## BeCaPH (P3m1)
r²SCAN results
ΔH$_f$: -0.89 eV atom⁻¹

## chalcopyrite CuTlSe$_2$
r²SCAN results
ΔH$_f$: -0.30 eV atom⁻¹
experiment: formation enthalpy -0.2537 eV/atom (298 K, EMF)

## Sn$_2$AgTe$_3$ (Immm)
r²SCAN results
ΔH$_f$: -0.20 eV atom⁻¹

## PdBe5 (F-43m)
r²SCAN results
ΔH$_f$: -0.32 eV atom⁻¹

## TiRh2Cu (P4/mmm)
r²SCAN results
ΔH$_f$: -0.58 eV atom⁻¹

## Al$_2$Ir$_3$Ti$_3$ (P4/mmm)
r²SCAN results
ΔH$_f$: -0.86 eV atom⁻¹

## Al$_{11}$O$_{15}$N (Cm)
r2SCAN+rVV10 results
ΔH$_f$: -3.19 eV atom⁻¹

## Al$_4$PbCaO$_8$ (Imm2)
r²SCAN results
ΔH$_f$: -3.00 eV atom⁻¹

## Hf2Te3 (R-3)
vdW-DF-cx results
ΔH$_f$: -0.77 eV atom⁻¹

## stannite-type SnHgCu$_2$Te$_4$
r2SCAN+rVV10 results
ΔH$_f$: -0.17 eV atom⁻¹

## NiRh3Zn4 (P4/mmm)
r²SCAN results
ΔH$_f$: -0.40 eV atom⁻¹

## SnGaY$_2$ (P2$_1$/m)
r²SCAN results
ΔH$_f$: -0.83 eV atom⁻¹

## ZnCdSi$_2$P$_4$ (I$\bar{4}$)
HSE results
ΔH$_f$: -0.32 eV atom⁻¹

## Pd$_5$Se$_2$ (C2/c)
r²SCAN results
ΔH$_f$: -0.20 eV atom⁻¹

## MnFe2B4 (Immm)
GGA-PBEsol results
ΔH$_f$: -0.40 eV atom⁻¹

## In7Te (Fm-3m)
vdW-DF-cx results
ΔH$_f$: -0.03 eV atom⁻¹

## GeAs$_2$Te$_4$ (R$\bar{3}$m)
r2SCAN+rVV10 results
ΔH$_f$: 0.00 eV atom⁻¹

## φ-Al$_{10}$Mn$_3$
r²SCAN results
ΔH$_f$: -0.21 eV atom⁻¹

## Zr$_3$Li$_5$S$_8$ (R$\bar{3}$m)
r²SCAN results
ΔH$_f$: -1.73 eV atom⁻¹

## In$_2$O$_5$P (P$\bar{1}$)
r²SCAN results
ΔH$_f$: -2.10 eV atom⁻¹

## Ni$_3$Li$_2$F$_8$ (C2/m)
r2SCAN+U results
ΔH$_f$: -2.54 eV atom⁻¹

## YBO$_3$ (R$\bar{3}$c)
HSE results
ΔH$_f$: -3.24 eV atom⁻¹

## La5Ag3 (P4/mmm)
r²SCAN results
ΔH$_f$: -0.20 eV atom⁻¹

## CaCo2As2 (I4/mmm)
r²SCAN results
ΔH$_f$: -0.60 eV atom⁻¹

## Dy3Ni6Al2 (Im-3m)
r²SCAN results
ΔH$_f$: -0.56 eV atom⁻¹

## Ti10FeSb5 (I422)
r²SCAN results
ΔH$_f$: -0.53 eV atom⁻¹

## HAsO$_3$ (P2$_1$/c)
r2SCAN+rVV10 results
ΔH$_f$: -1.19 eV atom⁻¹

## Cu$_{15}$Y$_3$Gd$_2$Ba$_{10}$O$_{35}$ (P2/m)
r²SCAN results
ΔH$_f$: -2.05 eV atom⁻¹

## OsAsP (P2/m)
r²SCAN results
ΔH$_f$: -0.40 eV atom⁻¹

## Hg3ZnS4 (P-43m)
r2SCAN+rVV10 results
ΔH$_f$: -0.38 eV atom⁻¹

## YZnGe (P63/mmc)
r²SCAN results
ΔH$_f$: -0.78 eV atom⁻¹

## Ca$_5$B$_3$O$_9$F (Cm)
r²SCAN results
ΔH$_f$: -3.23 eV atom⁻¹